First-principles data

compound, symmetry, functional, remark, energy relative to the lonsdaleite structure [meV/atom]
tetragonal Ge, P4_32_12, LDA, doubtful: it includes the strain energy of another functional's geometry, 91.85
R8 Si, R-3, PBE, -, 148.2